[rSCAN] fcc nickel, NM calculation (remark: doubtful: the average over energy may be far from the value at the Fermi level itself, and can even change the other way): mean density of states in a window of roughly ±0.4 eV centred on EF = 2.105 states/eV per atom
[DFT (PBEsol)] monoclinic HfNbTi2O8 in No. 8, (100) biaxial strain, ε∥ = +1.6%, ε⊥ = 0 (remark: doubtful): mean density of states in a window of roughly ±0.4 eV centred on EF = 0.299 states/eV per atom
[DFT-LDA] L10 MnIr in No. 123: mean density of states in a window of roughly ±0.4 eV centred on EF = 1.052 states/eV per atom, largest atomic spin magnetic moment = 1.985 μB
[DFT (PBEsol)] monoclinic Ni5S8 in No. 12, under biaxial strain of -2% in the (001) plane: mean density of states in a window of roughly ±0.4 eV centred on EF = 0.573 states/eV per atom
[r2SCAN+rVV10] trigonal ordered Si1.5Ge0.5C in No. 156: mean density of states in a window of roughly ±0.4 eV centred on EF = 0.200 states/eV per atom
[DFT (PBE)] cubic MnPd in No. 221: mean density of states in a window of roughly ±0.4 eV centred on EF = 0.588 states/eV per atom, largest atomic spin magnetic moment = 3.597 μB [experiment: MnPd (P4/mmm): ordered moment 4.4 μB (for Mn, neutron diffraction)]
[DFT (PBEsol)] monoclinic Sn3Si3C4Ge2 in No. 8, under biaxial strain of +2% in the (001) plane: mean density of states in a window of roughly ±0.4 eV centred on EF = 0.124 states/eV per atom, E_strain = 7.840 meV/atom, mean biaxial stress (tension positive) = 3.900 GPa
[DFT (PBEsol)] orthorhombic HfVO4 in No. 31: mean density of states in a window of roughly ±0.4 eV centred on EF = 0.406 states/eV per atom, spin polarisation of the electronic states near the Fermi level = 94.63 %, largest atomic spin magnetic moment = 0.965 μB, total-energy difference E − E_P21/c = 15.41 meV/atom
[r2SCAN meta-GGA] monoclinic HfZr5C3N3 in No. 8, in the unit cell of HfTi5C3N3: mean density of states in a window of roughly ±0.4 eV centred on EF = 0.193 states/eV per atom
[DFT (PBE)] monoclinic NbW3O8 in No. 10, in the unit cell of NbTi3O8: mean density of states in a window of roughly ±0.4 eV centred on EF = 0.568 states/eV per atom
[r2SCAN meta-GGA] monoclinic AgCuIn in No. 8, under biaxial strain of +3% in the (001) plane: mean density of states in a window of roughly ±0.4 eV centred on EF = 0.239 states/eV per atom, mean biaxial stress (tension positive) = 1.362 GPa
[PBE+SOC] trigonal NaLiMg2Pd2H6 in No. 164: mean density of states in a window of roughly ±0.4 eV centred on EF = 0.120 states/eV per atom
[DFT-LDA] monoclinic Co2Ni3Si10 in No. 12: mean density of states in a window of roughly ±0.4 eV centred on EF = 0.188 states/eV per atom
[DFT (PBEsol)] orthorhombic NbTi3O8 in No. 71, under biaxial strain of -1.5% in the (001) plane (remark: doubtful: the average over energy may be far from the value at the Fermi level itself, and can even change the other way): mean density of states in a window of roughly ±0.4 eV centred on EF = 0.341 states/eV per atom
[DFT (PBE)] Cd6SSe5 in P2/m (remark: doubtful): mean density of states in a window of roughly ±0.4 eV centred on EF = 0.153 states/eV per atom
[DFT (PBE)] monoclinic silver telluride, under biaxial strain of -0.8% in the (010) plane (remark: doubtful): mean density of states in a window of roughly ±0.4 eV centred on EF = 0.077 states/eV per atom
[r2SCAN meta-GGA] tetragonal Hf3NbO8 in No. 121 (remark: doubtful: the average over energy may be far from the value at the Fermi level itself, and can even change the other way): mean density of states in a window of roughly ±0.4 eV centred on EF = 0.332 states/eV per atom
[DFT (PBEsol)] Ti4NiP in P4/mcc, +1.5% biaxial strain in the (100) plane: mean density of states in a window of roughly ±0.4 eV centred on EF = 1.036 states/eV per atom, E_strain = 3.833 meV/atom
[DFT (PBEsol)] hexagonal Li2Fe3TeO8 in No. 186, under an applied pressure of 4.5 GPa: mean density of states in a window of roughly ±0.4 eV centred on EF = 0.616 states/eV per atom, spin polarisation of the electronic states near the Fermi level = -27.02 %, largest atomic spin magnetic moment = 3.193 μB
[r2SCAN meta-GGA] monoclinic In4Ga3N3Sb4 in No. 8, under an applied pressure of 1.5 GPa: mean density of states in a window of roughly ±0.4 eV centred on EF = 0.124 states/eV per atom
[BLYP] tetragonal W3Si in No. 133: mean density of states in a window of roughly ±0.4 eV centred on EF = 0.553 states/eV per atom
[DFT (PBEsol)] tetragonal Ba2La2MnO6 in No. 139, uniaxial [110] strain of -0.5% (remark: doubtful): mean density of states in a window of roughly ±0.4 eV centred on EF = 0.201 states/eV per atom, spin polarisation of the electronic states near the Fermi level = -35.49 %
[DFT (PBEsol)] Co3Pt2Si10 in I4/mmm, -0.5% biaxial strain in the (100) plane: mean density of states in a window of roughly ±0.4 eV centred on EF = 0.234 states/eV per atom, E_strain = 0.663 meV/atom, mean biaxial stress (tension positive) = -1.498 GPa
[PBE+rVV10L] TiMo3Se4Te4 in P3m1, +1% biaxial strain in the (0001) plane: mean density of states in a window of roughly ±0.4 eV centred on EF = 0.336 states/eV per atom